Calculated properties

orthorhombic ZnAlPS (Pca2_1), (010) slab / r2SCAN / ionization potential (IP): 5.83 eV